DFT results

A nearest-neighbor B_N–Al_B pair in hexagonal BN (at the measured lattice, charge -1, spin 1/2, about Cs symmetry, nucleus: B with 3 N at 1.53 to 1.59 Å and 1 B at 1.82 Å, 1.82 Å from the atom with the most spin) was studied in PBEsol on HSE06 geometries, where its isotropic ¹¹B hyperfine coupling a equals -10.3 MHz, its axial ¹¹B hyperfine coupling b (A∥ = a + 2b) equals 1.84 MHz, its quadrupole coupling eQVzz/h of ¹¹B equals 0.65 MHz and its net spin on the atom (in its Voronoi cell) equals 0.007 electrons.